crystal, symmetry, case, theory, remark, result
CaB6, Pm-3m, -2.25% uniaxial strain along [001], MACE-MPA-0+D3(BJ) (machine-learned potential), -, strain energy 5.532 meV per atom; stress along the uniaxial loading direction (positive for tension) -8.068 GPa
anti-CdCl2-type Cs2O, R-3m, -1.2% biaxial strain in the (0001) plane, PBE, doubtful, harmonic average of the effective mass of holes over crystal directions 2.564 m₀
InAlO₃, R32, -2.25% (112̄0) biaxial strain, PBEsol, -, average electron effective mass 0.26 m₀
HfTi₂N₃, P3̄m1, +1.6% (112̄0) biaxial strain, PBEsol, -, DOS within ~0.2 eV of EF 0.365 states/eV per atom; strain energy 8.972 meV per atom; mean in-plane stress (negative in compression) 8.869 GPa